- TlBiP2S6 (P21): r2SCAN meta-GGA P a-axis RMS displacement at 298 K 0.114 Å, b-axis RMS displacement of P at 298 K 0.119 Å, rms thermal displacement of P atoms parallel to c at 298 K 0.115 Å, S a-axis RMS displacement at 298 K 0.135 Å, b-axis RMS displacement of S at 298 K 0.144 Å, rms thermal displacement of S atoms parallel to c at 298 K 0.133 Å
- Ca1 F8 Hg1 Na2 (P2/m): r²SCAN shifted to the HSE06 gap n(589 nm) 1.39
- In2 Pt1 Sc1 (Cmcm): r2SCAN meta-GGA principal EFG component Vzz at the Pt site 9.67 ×10²¹ V/m², asymmetry parameter of the electric field gradient at Pt 0.27
- Sr4AgAuN2 (Amm2), 197Au Mössbauer spectrum: r2SCAN meta-GGA quadrupole splitting (QS) at the Au site -1.65 mm/s, principal EFG component Vzz at the Au site -15.5 ×10²¹ V/m², asymmetry parameter of the electric field gradient at Au 0.15
- amorphous Sb12Si7Se70.5S10.5: a learned potential (remark: the network and its density may be an artifact of the potential) ⟨r⟩ 2.269
- C20H20MnN6O10 (P-1): r²SCAN+SOC magneto-crystalline anisotropy energy density K_MCA 0.0077 MJ/m³, magneto-crystalline anisotropy energy E_MCA 0.026 meV per magnetic atom
- Ca2 Cl1 O4 V1 (Pbcm), Si_{V}, at the chemical potential limit most favorable to the defect: r²SCAN with HSE06 band edges (remark: further charges may be stable) defect formation energy at mid-gap 0.08 eV
- Ir1 La2 O7 Rb2 (R-3c), 193Ir Mössbauer spectroscopy: r2SCAN meta-GGA quadrupole splitting (QS) at the Ir site 0.92 mm/s, principal EFG component Vzz at the Ir site 5.97 ×10²¹ V/m², asymmetry parameter of the electric field gradient at Ir 0.03
- Rb4UPu3S8 (R-3m): r²SCAN+rVV10 total magnetic moment per atom 1.12 Bohr magnetons per atom
- Ir1 Ni1 Rh6 (P4/mmm): r2SCAN meta-GGA magnitude of the Ir quadrupole coupling constant 26.8 MHz, highest NQR transition frequency for Ir 13.4 MHz
- Co5 Cr1 Pt6 (Immm): r2SCAN meta-GGA average Bader volume per Cr atom 9.4 Å^3, average Bader volume per Co atom 10.2 Å^3, average Bader volume per Pt atom 17.1 Å^3
- a-In9As15Se76 (at.%): r2SCAN meta-GGA ε(0) 11.872
- Ba4 Ga2 O7 (P2_1/c), Ga_{i}, at the chemical potential limit most favorable to the defect: r²SCAN with HSE06 band edges defect formation energy at mid-gap 1.28 eV
- Fe1 Ir2 La2 (Immm): r2SCAN meta-GGA principal EFG component Vzz at the Ir site 28.8 ×10²¹ V/m², asymmetry parameter of the electric field gradient at Ir 0.82, magnitude of the Ir quadrupole coupling constant 569 MHz, highest NQR transition frequency for Ir 315 MHz
- Y2FeZn (P4/mmm): r²SCAN+SOC magneto-crystalline anisotropy energy density K_MCA -0.42 MJ/m³, magneto-crystalline anisotropy energy E_MCA -0.23 meV per magnetic atom
- Co8 Mg3 Sc1 (P3m1): r²SCAN+SOC local orbital moment on Sc for spin quantisation along the c axis -0.016 μB, Sc orbital magnetic moment (spin quantization axis along a) -0.016 μB
- La2IrCl (R-3m): r²SCAN+rVV10 magnitude of the Ir quadrupole coupling constant 331 MHz, highest NQR transition frequency for Ir 165 MHz
- La4 Si3 Sn1 (Cm): r2SCAN meta-GGA principal EFG component Vzz at the Sn site -16.2 ×10²¹ V/m²
- CsV(SO4)2 (P-3), at 300 K: r²SCAN+U a-axis phonon thermal conductivity κph 2.7 W/(m K), b-direction phonon thermal conductivity kph 2.7 W/(m K)
- Ba3 Ir1 O6 Zn1 (C2/c): r2SCAN meta-GGA Ir-site μ_spin magnitude (incl. SOC) 0.20 μB, net spin moment with SOC 0.41 μB per formula unit
- h-boron nitride, nearest-neighbor C_{N}–Va_{N} pair: HSE06 hybrid DFT (remark: C_N–v_N(-1) is lower with its parts further apart) (-2/-1) defect level above the top of the valence band 5.33 eV, (-2/-1) defect level below the bottom of the conduction band 0.22 eV
- Ag1 Sr3 (P4/mmm): r2SCAN meta-GGA 4d-projected local density of states at the Fermi level per eV per strontium atom 0.52, 4d-projected local density of states at the Fermi level per eV per silver atom 0.022
- Ir2 Pd1 Y3 (Cmmm): r2SCAN meta-GGA principal EFG component Vzz at the Ir site -6.64 ×10²¹ V/m², asymmetry parameter of the electric field gradient at Ir 0.28, magnitude of the Ir quadrupole coupling constant 131 MHz, highest NQR transition frequency for Ir 66.4 MHz
- Ba6 O2 Sn1 (C2/m), 119Sn Mössbauer spectroscopy: r²SCAN+rVV10 Sn isomer shift relative to CaSnO3 or SnO2 1.98 mm/s, quadrupole splitting (QS) at the Sn site 0.49 mm/s, principal EFG component Vzz at the Sn site -5.56 ×10²¹ V/m², asymmetry parameter of the electric field gradient at Sn 0.59